| compound | space group | theory | formation energy [eV per atom] |
|---|---|---|---|
| hexagonal Ti4ZnGaN2 | P-6m2 | r2SCAN meta-GGA | -1.24 |